DFT results

When the (100) facet of tetragonal cesium magnesium tin telluride (Cs₂MgSnTe₄) (space group I4̄2m) (4.5 Å film) is calculated with TASK, the calculated band gap is 2.33 eV.
When tetragonal ordered Ga₀.₂Al₀.₈As₀.₆Sb₀.₄ (space group I4̄m2) is calculated with HISS, the calculated band gap is 1.88 eV.
When the (010) facet of monoclinic Ge1 Pt2 Si2 (space group P2₁/m) (7.2 Å film) is calculated with HSEsol+SOC, the calculated band gap is 0.00 eV.
We ran r2SCAN on the (100) facet of tetragonal rubidium gadolinium telluride (RbGdTe₄) (space group P4/nbm) (6.8 Å film) and found that its calculated band gap is 1.12 eV.